Calculated properties

- Si(100)-(2×1), with one OH and one H on each dimer, and every OH on the same side of the row, band of the symmetric Mo-O stretch of O bonded to Mo (one mode per cell) at the reacting site after the step O-H* + MoO2Cl2 → O-MoO2Cl* + HCl, 1.2 nm² cell: r2SCAN+rVV10 (remark: the product may have lower forms) band position (harmonic approximation) 1013 cm^-1, harmonic wavenumber after deuteration (H → D) 1013 cm^-1
- PSG with a 1:8 P:Si atomic ratio (modeled as Si32P4O74), reaction Si-O + H2 → Si-H + H-O of one molecule with one Si-O bond, transition structure for scission of a representative 1.63 Å bond in a 130° Si–O–Si bridge, target Si bound to 4 O, departing O to 2 Si: r2SCAN+rVV10 (remark: the glass is a bond-switching model) partial charge of the attacked silicon from Bader analysis 3.21 e, net atomic charge of the leaving O from Bader analysis -1.53 e, net Bader charge on the reacting molecule's attacking H -0.53 e, Bader effective charge of the H atom that undergoes transfer 0.50 e
- amorphous Si3N4 with 4.3 NH2 and 4.3 NH per nm², with adsorbed SiH2Cl2, intact molecule, surface coverage 0.86 nm^-2: HSE06-D3//r2SCAN+rVV10 (remark: not checked against measurements; one small patch, and a learned potential made the glass; the surface is metastable, as it has a lower form) E_ads (negative for stable adsorption) -1.11 eV
- amorphous oxide with a metal composition of In:Ga:Zn = 4:1:1, O atom (bonded to 3 In and 1 Zn; 3.46 Å from the defect) at interstitial H (charge -1; as a hydroxyl; nearest metals Ga at 2.3 Å, In at 2.4 Å, In at 2.6 Å, Zn at 2.7 Å and In at 2.7 Å): r2SCAN (remark: such values missed their lab check; a learned potential made the glass; metals trap two of the electrons, and in HSE06 such forms are almost never as stable as charge +1) ¹⁷O quadrupole coupling C_Q (eQV_zz/h) 2.60 MHz, asymmetry ηQ of the quadrupole coupling tensor 0.64
- monoclinic gallium sesquioxide, nearest-neighbor F_O–H_i pair, charge 0, at a 3-fold site of O, C1 symmetry, local vibrational mode: the highest of 3, mainly a stretch of Ga-H: r2SCAN (remark: rough, as the stretch pulls hard on its neighbours) harmonic wavenumber ν̃ 1830 cm^-1, harmonic frequency with the defect's H replaced by D 1306 cm^-1
- 4-layer stack of BN in Ab Bc Ab Bc stacking, stacking listed bottom to top, anions in uppercase: LDA (remark: not checked against measurements) lattice constant a (taken from the isolated layer and kept fixed) 2.489 angstrom, electrostatic potential difference (vacuum above minus vacuum below) 151.6 mV, out-of-plane 2D polarization (positive upward) 1.342 pC/m
- indium gallium zinc oxide in P2/m, point defect Pt_Ga, cation-ordered structure, total magnetic moment 1 μB for q = 0 and 0 μB for q = -1: HSE06 mass-weighted lattice relaxation ΔQ between the 0 and -1 charge states 3.54 amu^½ Å, maximum atomic displacement between charge states 0 and -1 0.34 angstrom
- fluorine transfer from adsorbed SiF2N(CH3)2 to the Si-terminated (10-11) surface of hexagonal MoSi2 to form adsorbed SiFN(CH3)2: harmonic transition-state theory on rev-vdW-DF2 (remark: this method missed its lab check on barriers; the surface itself rearranges; the barrier may be too low, as DFT didn't follow the whole path) log10(kf/s⁻¹) at 200 °C 4.9, log10(kf/s⁻¹) at 300 °C 6.3, log10(kf/s⁻¹) at 400 °C 7.3, lg(k_rev/s⁻¹) at 300 °C, site-normalised, unit coverages 6.6
- Mo(110)/amorphous SiO2/Mo(110) with an excess of 1.8 O atoms nm⁻², O atom (bonded to 1 Si at 1.66 Å and 2 Mo at 2.11 to 2.29 Å; 1.7 Å into the amorphous SiO2 from the electrode's outer plane) in a stack: r2SCAN ΔSCF (remark: atoms' shifts narrowly missed their lab check; one small model of the interface; the stack has a lower, rebuilt form; the oxide's binding energies are probably too high) Fermi-level-referenced O 1s binding energy (calibrated with one measured line) 530.47 eV
- H/Ge(100)-(2×1) with H-Ge-Ge-H dimers, etch step (*Ge)2(*GeH)GeH + H2(g) → (*Ge)(*GeH)GeH2 + *GeH (H2 breaking the Ge-Ge back bond), 1.28 nm² supercell: HSE06-D3(BJ)//r2SCAN+rVV10 with a ωB97M-V cluster correction (remark: r2SCAN+rVV10 missed its lab check on barriers) reaction barrier measured from the adsorbed initial state 2.90 eV, TS energy relative to isolated reactants 2.82 eV, activation energy of the reverse reaction 2.12 eV, overall barrier height (largest energy of any state relative to any preceding state) 2.90 eV
- amorphous oxide with a metal composition of In:Ga:Zn = 2:2:1, Ga atom (bonded to 4 O at 1.82 to 1.94 Å), undefected host, quenched structure no. 1: HSE06 on r2SCAN geometries (remark: such values missed their lab check; a learned potential made the glass) C_Q (e²qQ/h) of ⁷¹Ga 21.2 MHz
- rock salt tantalum(IV) carbide, point defect Ga_Ta: r2SCAN (remark: not checked against measurements) principal value of the isotropic elastic dipole tensor, P (positive = expansive) -1.6 eV
- gallium zinc oxide (amorphous, 1 Ga per 5 Zn), O atom (bonded to 2 Ga and 1 Zn at 1.83 to 1.97 Å), undefected host, quenched structure no. 2: HSE06 on r2SCAN geometries (remark: such values missed their lab check; a learned potential made the glass) ¹⁷O quadrupole coupling C_Q (eQV_zz/h) 5.50 MHz
- gaseous [ZnH(OiPr)]2: PBE0-D3(BJ) Zn-H bond length (central atom to ligand) 1.518 angstrom, d_min(Zn-O), central atom to ligand 1.933 angstrom, largest Zn-O separation between central Zn and a ligand O 1.941 angstrom, intrinsic atomic orbital (IAO) charge of the central Zn atom 1.25 e, q_Bader(Zn), central atom 1.01 e, M–M distance, where M is the central atom 2.953 angstrom
- bare α-quartz SiO2(0001), closed by siloxane bridges, reaction HfCl4 → HfCl3* + Cl* (dissociative adsorption), surface cell area 1.44 nm²: r2SCAN+rVV10 (remark: not checked against measurements; may be largely strain) reaction energy ΔE, separated reactants → product 3.08 eV
- non-crystalline In2O3, O atom (of a hydroxyl; neighbours In at 2.10 Å (which has 4 O), In at 2.13 Å (5 O); H at 0.983 Å; 0.98 Å from the defect) at interstitial H (charge +1; as a hydroxyl; nearest metals In at 2.7 Å, In at 2.8 Å, In at 3.1 Å, In at 3.2 Å and In at 3.2 Å), broadening of 1 eV, energy axis shifted so the ZnO peak matches experiment: LAK with a full core hole on r2SCAN geometries (remark: such values missed their lab check; a learned potential made the glass; includes a lasting rearrangement of the glass) O K-edge absorption onset at a cross section of 0.25 Mb 533.04 eV, O K-edge XAS centroid (528–548 eV) 539.17 eV, X-ray absorption peak energy Ep (O K edge, 1st of 3 peaks) 534.4 eV, O K-edge XAS peak position (peak 2 of 3) 537.6 eV, O K-edge absorption peak energy (3rd of 3 peaks) 541.4 eV